| formula | space group | functional | E_form [eV/atom] |
|---|---|---|---|
| NaAlSe2 | I-42d | DFT (r2SCAN) | -1.23 |